First-principles data

TASK predicts that a Ge DB backed by three Ge atoms near the Ge(111)/GeO2 interface (1.0 Å from interface 1 on the Ge side) (remark: one site in one model; shallow levels aren't counted) has a q(EF = E_VBM), Ge of 0.00 e and a stable charge state at the Ge CBM of -1 e.